With harmonic transition-state theory on rev-vdW-DF2, we obtain for the reaction Rh(MeCp)(chd)* → Rh(cyclo[C(CH2)CHCHCHCH])(chd)* + H* on Rh(211) precovered with 11.2 H per nm² (1.78 nm² cell, chd: 1,3-cyclohexadiene) (remark: this method missed its lab check on clean surfaces' barriers; the saddle has no imaginary mode on a rigid slab; may be too fast, as any rise to the separated fragments isn't counted) a log10 γ (reaction probability per gas-phase collision with the surface, no blocking by the layer, 300 °C) of 0.0.
Calculations on the splitting of surface-bound (CH3)2NNH2 into surface-bound CH3N(CH2)NH2 and one H adatom on Ru(0001) with C6H5C2H5 preadsorbed at an areal density of 1.3 nm⁻² (1.59 nm² cell, PhEt: ethylbenzene) with harmonic transition-state theory on RPBE//rev-vdW-DF2 (remark: any barrier to entering the layer is left out; may be too fast, as any rise to the separated fragments isn't counted) yield a log10 γ (reaction probability per gas-phase collision with the surface, no blocking by the layer, 300 °C) of -15.1.
Calculations on the reaction Mo(C6H6)2* → Mo(cyclo[CCHCHCHCHCH])(C6H6)* + H* on Mo(321) precovered with 10.8 O per nm² (cell cross-section 1.67 nm^2) with harmonic transition-state theory on optB88-vdW//rev-vdW-DF2 (remark: the same calculation in rev-vdW-DF2 missed its lab check on clean surfaces' barriers; any barrier to entering the layer is left out; may be too fast, as any rise to the separated fragments isn't counted) yield a log10 γ (reaction probability per gas-phase collision with the surface, no blocking by the layer, 300 °C) of 0.0.
With harmonic transition-state theory on RPBE//rev-vdW-DF2, we obtain for the reaction WOF4* → WOF3* + F* on Si-terminated tetragonal WSi2(112) precovered with 5.6 I per nm² (1.24 nm² cell) (remark: the layer has a lower arrangement that the search missed; the surface itself rearranges; the layer rearranges into a higher form than its reference, and a lower one may exist; may include a further rebuilding of the surface; may be too fast, as any rise to the separated fragments isn't counted) a log10 γ (reaction probability per gas-phase collision with the surface, no blocking by the layer, 300 °C) of -21.9.
Calculations on Ir(acac)3* → Ir(CH3C(O)CC(CH3)O)(acac)2* + H* on acac-modified Ir(211) (acac coverage 1.1 nm⁻²) (1.82 nm² cell, acac: acetylacetonate) with harmonic transition-state theory on RPBE//rev-vdW-DF2 (remark: any barrier to entering the layer is left out; may be too fast, as any rise to the separated fragments isn't counted) yield a log10 γ (reaction probability per gas-phase collision with the surface, no blocking by the layer, 300 °C) of -24.2.
With harmonic transition-state theory on rev-vdW-DF2, we obtain for the decomposition of MoO2Br2* to MoOBr2* + O* over silicon-terminated Mo3Si(110) with preadsorbed hydrogen (14.8 atoms/nm²) (cell cross-section 1.35 nm^2) (remark: this method missed its lab check on clean surfaces' barriers; the barrier may be too high, as the path starts above the reactants' lowest state; the layer rearranges into a higher form than its reference, and a lower one may exist; may be too fast, as any rise to the separated fragments isn't counted) a log10 γ (reaction probability per gas-phase collision with the surface, no blocking by the layer, 300 °C) of 0.0.
With harmonic transition-state theory on optB88-vdW//rev-vdW-DF2, we obtain for the reaction RhF6* → RhF5* + F* on Si-terminated MnP-type RhSi(011) (axes b < a < c) precovered with 10.1 F per nm² (cell cross-section 1.58 nm^2) (remark: the same calculation in rev-vdW-DF2 missed its lab check on clean surfaces' barriers; the layer has a lower arrangement that the search missed; the saddle has no imaginary mode on a rigid slab; a structure isn't fully relaxed; the surface itself rearranges; the layer rearranges into a higher form than its reference, and a lower one may exist; may include a further rebuilding of the surface; any barrier to entering the layer is left out; may be too fast, as any rise to the separated fragments isn't counted) a log10 γ (reaction probability per gas-phase collision with the surface, no blocking by the layer, 300 °C) of 0.0.